Sr center in 1e18 cm⁻³ doped Ga$_{21}$In$_{15}$N$_{36}$ of thickness 1000 nm by HSE06 multiphonon and radiative capture in SRH statistics → common logarithm of the Shockley–Read–Hall recombination lifetime -8.97 s